First-principles data

With transition-state theory on HSE06-D3(BJ)//r2SCAN+rVV10, we obtain for the reaction [C7H17NO2Si]H* + MoCl5 → [C7H17NO2Si]MoCl4* + HCl at a full inhibitor layer of (3-aminopropyl)triethoxysilane (bound by APTES + H* → SiC7H18NO2* + C2H6O; 1.4 per nm²) on a-SiO$_{2}$ with an OH site density of 4.1 sites/nm² (1.45 nm² surface unit cell, gas-phase pressure of 10 Pa) (remark: not checked against measurements; an unconfirmed saddle; one patch of a glass that a learned potential made; the slab has a lower form; with estimated vibrations) a k$_{B}$ T² d ln k/dT for the reaction from the adsorbed state at 400 °C of 0.43 eV, a common logarithm of the forward reaction rate coefficient (per second, from the adsorbed state) at 400 °C of 9.6, a decadic logarithm of the reverse reaction rate constant, k in s⁻¹, at 400 °C of 8.0 and a log10 of the reactive sticking probability at 400 °C of -2.0.